SiC: 4H-SiC with 2 N and 1 O added, and 1 C and 1 Si removed, in charge state −1, structure 7f45be | PBEsol | energy difference ΔE with respect to the starting configuration: -3.38 eV